{"compound": "TiGe₂O₆", "space_group": "P3̄1m, #162", "system": "temperature: 300, grain: 20", "method": "Boltzmann equation in PET-MAD, on a structure that the potential relaxed and DFT didn't", "mean lattice thermal conductivity at 300 K by the Boltzmann equation in a learned potential [W/(m K)]": 11.76, "lattice thermal conductivity in its best direction at 300 K by the Boltzmann equation in a learned potential [W/(m K)]": 11.93, "lattice thermal conductivity in its worst direction at 300 K by the Boltzmann equation in a learned potential [W/(m K)]": 11.44, "ratio of the best direction's lattice thermal conductivity to the worst's at 300 K by the Boltzmann equation in a learned potential": 1.04, "mean lattice thermal conductivity with one isotope of each element at 300 K by the Boltzmann equation in a learned potential [W/(m K)]": 11.99, "mean width of the phonons, as a share of their frequency, at 300 K by the Boltzmann equation in a learned potential [%]": 1.69}
{"compound": "Cs₂TlScB₂O₆", "space_group": "P2₁/c, #14", "system": "temperature: 300", "method": "Boltzmann equation in PET-MAD, on a structure that the potential relaxed and DFT didn't", "mean lattice thermal conductivity at 300 K by the Boltzmann equation in a learned potential [W/(m K)]": 0.56, "lattice thermal conductivity in its best direction at 300 K by the Boltzmann equation in a learned potential [W/(m K)]": 0.60, "lattice thermal conductivity in its worst direction at 300 K by the Boltzmann equation in a learned potential [W/(m K)]": 0.49, "ratio of the best direction's lattice thermal conductivity to the worst's at 300 K by the Boltzmann equation in a learned potential": 1.23, "mean lattice thermal conductivity with one isotope of each element at 300 K by the Boltzmann equation in a learned potential [W/(m K)]": 0.56, "mean width of the phonons, as a share of their frequency, at 300 K by the Boltzmann equation in a learned potential [%]": 6.45}
{"compound": "TlTaWSe4", "space_group": "Pbcm", "system": "temperature: 300", "method": "Boltzmann equation in PET-MAD, on a structure that the potential relaxed and DFT didn't", "mean lattice thermal conductivity at 300 K by the Boltzmann equation in a learned potential [W/(m K)]": 3.54, "lattice thermal conductivity in its best direction at 300 K by the Boltzmann equation in a learned potential [W/(m K)]": 5.63, "lattice thermal conductivity in its worst direction at 300 K by the Boltzmann equation in a learned potential [W/(m K)]": 0.47, "ratio of the best direction's lattice thermal conductivity to the worst's at 300 K by the Boltzmann equation in a learned potential": 11.98, "mean lattice thermal conductivity with one isotope of each element at 300 K by the Boltzmann equation in a learned potential [W/(m K)]": 3.70, "mean width of the phonons, as a share of their frequency, at 300 K by the Boltzmann equation in a learned potential [%]": 1.09}
{"compound": "AgAuInGaTe3Se", "space_group": "P1", "system": "temperature: 300", "method": "Boltzmann equation in PET-MAD, on a structure that the potential relaxed and DFT didn't", "mean lattice thermal conductivity at 300 K by the Boltzmann equation in a learned potential [W/(m K)]": 0.42, "lattice thermal conductivity in its best direction at 300 K by the Boltzmann equation in a learned potential [W/(m K)]": 0.50, "lattice thermal conductivity in its worst direction at 300 K by the Boltzmann equation in a learned potential [W/(m K)]": 0.36, "ratio of the best direction's lattice thermal conductivity to the worst's at 300 K by the Boltzmann equation in a learned potential": 1.40, "mean lattice thermal conductivity with one isotope of each element at 300 K by the Boltzmann equation in a learned potential [W/(m K)]": 0.43, "mean width of the phonons, as a share of their frequency, at 300 K by the Boltzmann equation in a learned potential [%]": 5.50}
{"compound": "chalcopyrite magnesium silicon arsenide", "system": "temperature: 300", "method": "Boltzmann equation in PET-MAD, on a structure that the potential relaxed and DFT didn't", "mean lattice thermal conductivity at 300 K by the Boltzmann equation in a learned potential [W/(m K)]": 25.25, "lattice thermal conductivity in its best direction at 300 K by the Boltzmann equation in a learned potential [W/(m K)]": 25.78, "lattice thermal conductivity in its worst direction at 300 K by the Boltzmann equation in a learned potential [W/(m K)]": 24.98, "ratio of the best direction's lattice thermal conductivity to the worst's at 300 K by the Boltzmann equation in a learned potential": 1.03, "mean lattice thermal conductivity with one isotope of each element at 300 K by the Boltzmann equation in a learned potential [W/(m K)]": 25.53, "mean width of the phonons, as a share of their frequency, at 300 K by the Boltzmann equation in a learned potential [%]": 0.50}
{"compound": "CsHgGaSe₃", "space_group": "C2/c, #15", "system": "temperature: 300", "method": "Boltzmann equation in PET-MAD, on a structure that the potential relaxed and DFT didn't", "mean lattice thermal conductivity at 300 K by the Boltzmann equation in a learned potential [W/(m K)]": 0.49, "lattice thermal conductivity in its best direction at 300 K by the Boltzmann equation in a learned potential [W/(m K)]": 0.61, "lattice thermal conductivity in its worst direction at 300 K by the Boltzmann equation in a learned potential [W/(m K)]": 0.27, "ratio of the best direction's lattice thermal conductivity to the worst's at 300 K by the Boltzmann equation in a learned potential": 2.23, "mean lattice thermal conductivity with one isotope of each element at 300 K by the Boltzmann equation in a learned potential [W/(m K)]": 0.50, "mean width of the phonons, as a share of their frequency, at 300 K by the Boltzmann equation in a learned potential [%]": 5.19}
{"compound": "Mg₂MnAu₃Sb₃", "space_group": "Imm2, #44", "system": "temperature: 300", "method": "Boltzmann equation in PET-OMat, on a structure that the potential relaxed and DFT didn't", "remark": "without scattering by electrons or spins; metallic, and in good metals electrons carry most of the heat; the lattice part leaves out scattering by electrons, so may be too high", "mean lattice thermal conductivity at 300 K by the Boltzmann equation in a learned potential [W/(m K)]": 2.16, "lattice thermal conductivity in its best direction at 300 K by the Boltzmann equation in a learned potential [W/(m K)]": 2.28, "lattice thermal conductivity in its worst direction at 300 K by the Boltzmann equation in a learned potential [W/(m K)]": 1.93, "ratio of the best direction's lattice thermal conductivity to the worst's at 300 K by the Boltzmann equation in a learned potential": 1.18, "mean lattice thermal conductivity with one isotope of each element at 300 K by the Boltzmann equation in a learned potential [W/(m K)]": 2.16, "lattice thermal conductivity along a at 300 K by the Boltzmann equation in a learned potential [W/(m K)]": 2.27}
{"compound": "AgFePt₂O₆", "space_group": "C2/m, #12", "system": "temperature: 300", "method": "Boltzmann equation in PET-OMat, on a structure that the potential relaxed and DFT didn't", "mean lattice thermal conductivity at 300 K by the Boltzmann equation in a learned potential [W/(m K)]": 20.62, "lattice thermal conductivity in its best direction at 300 K by the Boltzmann equation in a learned potential [W/(m K)]": 27.59, "lattice thermal conductivity in its worst direction at 300 K by the Boltzmann equation in a learned potential [W/(m K)]": 7.88, "ratio of the best direction's lattice thermal conductivity to the worst's at 300 K by the Boltzmann equation in a learned potential": 3.50, "mean lattice thermal conductivity with one isotope of each element at 300 K by the Boltzmann equation in a learned potential [W/(m K)]": 20.87, "mean width of the phonons, as a share of their frequency, at 300 K by the Boltzmann equation in a learned potential [%]": 0.89}
{"compound": "TlMn₂O₅", "space_group": "Pbam, #55", "system": "temperature: 300", "method": "Boltzmann equation in PET-OMat, on a structure that the potential relaxed and DFT didn't", "mean lattice thermal conductivity at 300 K by the Boltzmann equation in a learned potential [W/(m K)]": 2.68, "lattice thermal conductivity in its best direction at 300 K by the Boltzmann equation in a learned potential [W/(m K)]": 3.52, "lattice thermal conductivity in its worst direction at 300 K by the Boltzmann equation in a learned potential [W/(m K)]": 2.09, "ratio of the best direction's lattice thermal conductivity to the worst's at 300 K by the Boltzmann equation in a learned potential": 1.68, "mean lattice thermal conductivity with one isotope of each element at 300 K by the Boltzmann equation in a learned potential [W/(m K)]": 2.68, "mean width of the phonons, as a share of their frequency, at 300 K by the Boltzmann equation in a learned potential [%]": 2.54}
{"compound": "ZnBe3Te4", "space_group": "P-43m", "system": "temperature: 300", "method": "Boltzmann equation in PET-MAD, on a structure that the potential relaxed and DFT didn't", "mean lattice thermal conductivity at 300 K by the Boltzmann equation in a learned potential [W/(m K)]": 26.44, "lattice thermal conductivity in its best direction at 300 K by the Boltzmann equation in a learned potential [W/(m K)]": 26.44, "lattice thermal conductivity in its worst direction at 300 K by the Boltzmann equation in a learned potential [W/(m K)]": 26.44, "ratio of the best direction's lattice thermal conductivity to the worst's at 300 K by the Boltzmann equation in a learned potential": 1.00, "mean lattice thermal conductivity with one isotope of each element at 300 K by the Boltzmann equation in a learned potential [W/(m K)]": 29.39, "mean width of the phonons, as a share of their frequency, at 300 K by the Boltzmann equation in a learned potential [%]": 0.51}
{"compound": "Rb₄Cu₂HgO₄", "space_group": "C2/m, #12", "system": "temperature: 300", "method": "Boltzmann equation in PET-MAD, on a structure that the potential relaxed and DFT didn't", "mean lattice thermal conductivity at 300 K by the Boltzmann equation in a learned potential [W/(m K)]": 0.55, "lattice thermal conductivity in its best direction at 300 K by the Boltzmann equation in a learned potential [W/(m K)]": 0.66, "lattice thermal conductivity in its worst direction at 300 K by the Boltzmann equation in a learned potential [W/(m K)]": 0.43, "ratio of the best direction's lattice thermal conductivity to the worst's at 300 K by the Boltzmann equation in a learned potential": 1.52, "mean lattice thermal conductivity with one isotope of each element at 300 K by the Boltzmann equation in a learned potential [W/(m K)]": 0.55, "mean width of the phonons, as a share of their frequency, at 300 K by the Boltzmann equation in a learned potential [%]": 6.70}
{"compound": "BaPtO₃ (barium platinate)", "space_group": "P6₃cm, #185", "system": "temperature: 300", "method": "Boltzmann equation in PET-MAD, on a structure that the potential relaxed and DFT didn't", "mean lattice thermal conductivity at 300 K by the Boltzmann equation in a learned potential [W/(m K)]": 10.41, "lattice thermal conductivity in its best direction at 300 K by the Boltzmann equation in a learned potential [W/(m K)]": 26.46, "lattice thermal conductivity in its worst direction at 300 K by the Boltzmann equation in a learned potential [W/(m K)]": 2.38, "ratio of the best direction's lattice thermal conductivity to the worst's at 300 K by the Boltzmann equation in a learned potential": 11.10, "mean lattice thermal conductivity with one isotope of each element at 300 K by the Boltzmann equation in a learned potential [W/(m K)]": 10.78, "mean width of the phonons, as a share of their frequency, at 300 K by the Boltzmann equation in a learned potential [%]": 1.10}